Calculated properties

Crystal & Case & Method & Remark & Mixing enthalpy ΔH_mix with respect to SbGaSe₂Te and SbGaSe₂S in the same 2D structure [meV per atom] \\
\hline
Sb₃Ga₃Se₆Te₂S & two-dimensional (2D) nanosheet & DFT-PBE & doubtful: it includes the strain energy of another functional's geometry & -4.267 \\